First-principles data

Crystal  Symmetry  System  Method  Result
InNb₂Ru₃  P4/mmm, No. 123  (110) slab, 6.7 Å thin film  PET-OMAD-S (machine-learned potential)  surface energy σ 1.92 J m-2
Ag₂S₂SnTe  Cmc2₁, No. 36  -  DFT-PBEsol  average volume per atom 26.2 Å3/atom
CaYAuAg  F-43m  neutral Ag-on-Au antisite, 32-atom cell  SCAN+rVV10  average DOS within approximately ±0.4 eV of the Fermi level 0.623 states/eV per atom
NbCr7  C2/m  -  DFT-r2SCAN  average volume per atom 12.2 Å3/atom